First-principles data

[r2SCAN+U] BiFeO4 in No. 109: formation enthalpy = -1.26 eV/atom